[DFT-r2SCAN] SrCu3(11-20) surface (No. 194), 10.4 Å thick: γ_surf = 1.06 J m⁻²
[r2SCAN+SOC] Ga4AlP3Sb2(010) surface (No. 8), 8.1 Å thick (remark: doubtful: it includes the strain energy of another functional's geometry): γ_surf = 0.68 J m⁻²
[HSEsol] NbW4Mo(010) surface (No. 38), 9.5 Å thick (remark: doubtful: it includes the strain energy of another functional's geometry): γ_surf = 4.36 J m⁻²
[DFT-PBEsol] Sr5Se4Te(100) surface (No. 87), 19.9 Å thick: γ_surf = 0.54 J m⁻²
[DFT-PBEsol] Sc4Ru3Co(100) surface (No. 139), 11.1 Å thick: γ_surf = 2.06 J m⁻²
[DFT-r2SCAN] SrCa2Zn2Si2(11-20) surface (No. 166), 6.3 Å thick: γ_surf = 0.93 J m⁻²
[DFT-HSE06] LaZrCu(001) surface (No. 63), 12.3 Å thick (remark: doubtful: it includes the strain energy of another functional's geometry): γ_surf = 1.21 J m⁻²
[MEAM (force field)] VPt8 (I4/mmm), (110) surface, 11.7 Å film: γ_surf = 2.39 J m⁻²
[EAM (force field)] hexagonal close-packed Ni(10-11) surface, 7.5 Å thick: γ_surf = 1.76 J m⁻²; vs expt.: Ni (Fm-3m): mean surface energy 1.9 J/m² (solid-vapour, near melting point)
[r2SCAN+SOC] Ag2SnTe3(110) surface (No. 36), 6.7 Å thick (remark: doubtful: it includes the strain energy of another functional's geometry): γ_surf = 0.25 J m⁻²
[MACE-MPA-0 (machine-learned potential)] Pu2Ni2In (P4/mbm), (100) surface, 3.5 Å film (remark: not the ground state): γ_surf = 1.10 J m⁻²
[DFT-r2SCAN] PdNi4(110) surface (No. 139), 9.0 Å thick: γ_surf = 2.13 J m⁻²